According to HISS, Si dangling bond back-bonded to two Si and one O near the HfSiO4/Si(001) interface (0.6 Å into the Si from interface 2, the lower (001) face of Si against HfSiO4, total charge +1, reaction: Si-H + H in a bond of the channel → bare Si + H2) (remark: one path at one site in one model; the same calculation in HSE06 missed its lab check) has a ΔEIS relative to a lone neutral dangling bond, H2 gas and a hole at Ev of Si of -1.34 eV, a relative energy of the transition state (zero: isolated neutral dangling bond + gaseous H2 + hole at the top of the Si valence band) of 0.66 eV and a final-state energy minus the summed energies of the lone neutral dangling bond, gas-phase H2 and a hole at the Si valence band edge of -0.39 eV.